DFT results

HSE06 gives a (10-11) slab of Au6Zn8Ga intermetallic (R-3, #148) (11.9 Å film) (remark: doubtful: the cells may differ in a second way, such as a distortion that only some of them made, so their differences needn't come from the stated change) a work function of 4.55 eV.

HSE12s gives a (100) slab of ruthenium nickel silicide RuNiSi (Pnma, #62) (8.2 Å film) a work function of 4.31 eV.

HSE06 gives a (100) film of Ca3Mg2Zn2 (about 11 Å thick (on the ordered crystal's own axes), with In for the outermost Mg) a work function of 3.48 eV.

PBEsol predicts that a (001) slab of Ni2AuGa intermetallic (Pmma, #51) (12.3 Å film) has a work function of 4.96 eV.

MS-B86bl predicts that a (100) slab of copper zirconium phosphide CuZrP2 (P4/nmm, #129) (8.9 Å film) has a work function of 4.39 eV.

PBEsol predicts that a (10-10) slab of MgHf2Pt4Zn intermetallic (R-3m, #166) (5.2 Å film) has a work function of 4.20 eV.

r2SCAN+rVV10 gives a (110) slab of Ti4RhCo intermetallic (P4/mmm, #123) (8.5 Å film) a work function of 4.25 eV.

r2SCAN predicts that the (110) surface of Sc2RhZn (Fm-3m) (6.9 Å film) has a work function of 3.66 eV.

r2SCAN+SOC predicts that a (11-20) slab of TaMo6 intermetallic (R-3, #148) (5.9 Å film) has a work function of 4.24 eV.

r2SCAN predicts that a (11-20) slab of B5PAs3Sb (R3m, #160) (5.1 Å film) (remark: doubtful) has a work function of 5.50 eV.

rVV10 predicts that the (10-10) surface of Ti3Al (P63/mmc) (19.7 Å film) has a work function of 3.70 eV.

When GeTe (R3m) is measured, the work function is 4.8 eV (2e+20 carriers per cm³, p-type, from Al-Al2O3-GeTe junction, tunnelling). PBEsol gives a (110) slab of GeTe (germanium monotelluride) (P4/m, #83) (13.8 Å film) a work function of 4.40 eV.